Computed values

Crystal & Space group & Case & Functional & Remark & Result & experiment \\
\hline
Ga$_3$PtRu$_2$ & Cmmm, orthorhombic & - & DFT-PBEsol & - & volume 13.7 Å³/atom & - \\
InSb2Se & - & neutral In vacancy in a sheet, 36-atom cell & hybrid DFT (HSE06) & doubtful & work function 5.38 eV & - \\
(001) MoNi$_2$ surface & I4/mmm, tetragonal & 10.7 Å slab & DFT (LDA) & - & density of states within about 0.2 eV of the Fermi level 1.053 states/eV per atom & - \\
Al$_8$CaSr$_3$ & Cm, monoclinic & - & r2SCAN+SOC & - & density of states within about 0.4 eV of the Fermi level 0.462 states/eV per atom & - \\
triclinic CaGe$_2$O$_5$ & - & Cu$_{\mathrm{Ge}}$ (site 3 of 3), 1 out of 8 & DFT (r2SCAN) & - & lattice constant a 5.407 Å; lattice constant b 5.559 Å; lattice constant c 6.896 Å; mean distance from the doped site to its 4 nearest neighbours 1.825 Å; change in volume per atom 0.184 % & - \\
(11-20) AsIn$_5$NP$_3$ surface & R3m, rhombohedral & 8.1 Å slab & WC & doubtful: it includes the strain energy of another functional's geometry & surface energy 0.53 J/m2 & - \\
(110) CoIr$_4$ surface & I4/m, tetragonal & 8.4 Å slab & PBEsol+SOC & - & net moment 0.31 μB/atom & - \\
Nb$_5$Se$_4$ & I4/m, tetragonal & Mo$_{\mathrm{Nb}}$ (7-fold site), 1 out of 15 & hybrid DFT (HSE06) & - & substitution energy 1.24 eV & - \\
BaTeI & Immm & - & DFT-PBEsol & doubtful & mean electron mass 0.31 m_e & - \\
beta-Cu$_3$O$_8$V$_2$ & - & F$_{\mathrm{O}}$ (site 1 of 4), 1 out of 16 & HSEsol & not the ground state; doubtful & computed widest gap near the Fermi level 1.277 eV & undoped Cu3O8V2 (phase not stated): band gap = 2.0 eV (indirect) \\
CsCrSe2 & R-3m & - & hybrid DFT (HSE06) & doubtful: it includes the strain energy of another functional's geometry & energy of formation -1.03 eV/atom & - \\
Co$_7$Nb$_2$ & - & film, in (001) orientation,, around 12 angstroms thick, outermost cobalt swapped out for nickel & DFT-PBEsol & - & work function 5.04 eV & - \\
V2GaC & P63/mmc & Ir substituting for Ga, 25% Ir & DFT (r2SCAN) & - & lattice constant a 2.891 Å; lattice constant c 12.87 Å; mean distance from the doped site to its 12 nearest neighbours 2.784 Å; change in volume per atom -1.153 % & - \\
C$_4$HgMnN$_4$Se$_4$ & I-4, tetragonal & - & DFT-PBEsol & - & largest spin moment on one atom 3.852 μB & - \\
C$_6$MoNbW$_4$ & P-6m2, hexagonal & Mo$_{\mathrm{W}}^{0}$ (site 1 of 2), 48 atoms per supercell, pure elements as reference & DFT-PBEsol & - & defect formation energy 0.04 eV & - \\
Ge$_7$Si & Amm2, orthorhombic & - & DFT-PBEsol & - & volume 23.9 Å³/atom & - \\
Li$_2$MgSSe$_3$Si & Cm, monoclinic & - & TASK & doubtful & mean electron mass 0.65 m_e & - \\
Zn2CdS2Se & Cmc21 & - & DFT (LDA) & - & computed band gap 1.21 eV & - \\
Na2LaYTeS3 & Pm & - & DFT-PBEsol & - & transverse speed of sound in a polycrystal 2.397 km/s; elastic Debye temperature 268.7 K & - \\
(110) antifluorite ORb$_2$ surface & - & 14.2 Å slab & DFT-PBEsol & - & ionization energy 2.21 eV & - \\
PtS & P4$_2$/m, tetragonal & Ta$_{\mathrm{Pt}}$ (site 1 of 3), 1 out of 16 & PET-MAD-S 1.6 (machine-learned potential) & - & substitution energy -0.50 eV & - \\
AgSb$_3$Te$_4$ & I4/mmm, tetragonal & - & r2SCAN+D3(BJ)-ATM & - & density of states within about 0.4 eV of the Fermi level 0.440 states/eV per atom & - \\
Sc6PtTe2 & P-62m & - & DFT (r2SCAN) & - & lattice constant a 7.792 Å; lattice constant c 3.804 Å; density 5.978 g/cm³; mean distance to the nearest neighbour 2.883 Å; shortest distance between two atoms 2.696 Å & - \\
(010) AsGa$_4$InSb$_4$ surface & Cm, monoclinic & 6.5 Å slab & HISS & - & computed band gap 0.75 eV & - \\